Computed values

* Hg2HfCl5 (P-1, no. 2): r²SCAN+rVV10 lightness in the CIE L*a*b* color space 42, CIE 1976 a* coordinate 1, b* -3, C*ab 4
* AgGa6 (P4/mmm, no. 123): r2SCAN meta-GGA lightness in the CIE L*a*b* color space 93, CIE 1976 a* coordinate -1, b* -1, C*ab 1
* HoCu2Si2 (I4/mmm, no. 139): r2SCAN meta-GGA lightness in the CIE L*a*b* color space 75, CIE 1976 a* coordinate 6, b* 1, C*ab 6
* TaNb2Mn (I4/mmm): r2SCAN meta-GGA lightness in the CIE L*a*b* color space 81, CIE 1976 a* coordinate 0.00, b* 1, C*ab 1
* YSc4S6 (Cmcm, no. 63): r2SCAN meta-GGA lightness in the CIE L*a*b* color space 43, CIE 1976 a* coordinate 30, b* -1, C*ab 30
* MgMoB4 (P6/mmm): r2SCAN meta-GGA lightness in the CIE L*a*b* color space 74, CIE 1976 a* coordinate -1, b* 2, C*ab 2
* Mg2ZrPt5 (I4/mmm, no. 139): r2SCAN meta-GGA lightness in the CIE L*a*b* color space 80, CIE 1976 a* coordinate 0.00, b* -5, C*ab 5
* Y4GaSe3 (Cmmm, no. 65): r2SCAN meta-GGA lightness in the CIE L*a*b* color space 64, CIE 1976 a* coordinate 3, b* 5, C*ab 6